Calculated properties

- diamond(100)(2×1) with each dimer atom capped by one H, etch step H2O2(g) → H2O (near the surface, with no covalent bond to it) + O (on a further C and a further H), with the surface's C-H parted (the first reaction of H2O2 near the C-C back bond of (*C)2(*CH)CH), surface area of 1.01 nm² per cell: transition-state theory on ωB97M-V//r2SCAN+rVV10 (remark: r2SCAN+rVV10 missed its lab check on barriers; another bond may react more easily; its electronic state is in doubt) lg(r/s⁻¹) per free surface site at 25 °C, starting from the gas at a pressure of 1 Torr -31.1, lg(r/s⁻¹) per free surface site at 250 °C, starting from the gas at a pressure of 1 Torr -16.5, lg(r/s⁻¹) per free surface site at 600 °C, starting from the gas at a pressure of 1 Torr -8.4, log10 of the first-order rate constant in s⁻¹ for reaction of the adsorbed reactant at 25 °C -24.7, log10 of the first-order rate constant in s⁻¹ for reaction of the adsorbed reactant at 250 °C -8.9
- F/NH-terminated β-Si3N4(0001) (6.0 F/nm², 6.0 NH/nm²), etch step (*N)2SiF2 + FNO(g) → (*N)SiF3 + *N(NO) (FNO breaking the Si-N back bond; once the site has reacted with 1 HF; the site also has a dative bond to *NH2), simulation cell of 1.50 nm²: transition-state theory on rev-vdW-DF2//r2SCAN+rVV10 (remark: r2SCAN+rVV10 missed its lab check on barriers; a lower path may exist) log10 of the rate of passage through the TS in s⁻¹ per free site from the gas-phase reactant at 1 Torr and 25 °C -6.2, log10 of the rate of passage through the TS in s⁻¹ per free site from the gas-phase reactant at 1 Torr and 250 °C -3.3, log10 of the rate of passage through the TS in s⁻¹ per free site from the gas-phase reactant at 1 Torr and 600 °C -1.5, base-10 logarithm of the first-order rate constant in s⁻¹ for reaction of the adsorbed reactant at 25 °C 0.0, base-10 logarithm of the first-order rate constant in s⁻¹ for reaction of the adsorbed reactant at 250 °C 4.5, base-10 logarithm of the first-order rate constant in s⁻¹ for reaction of the adsorbed reactant at 600 °C 6.9